Calculated properties

HSE06 hybrid DFT predicts that TiBi2RuO6 [R3] has a cell volume per atom of 12 Å^3/atom.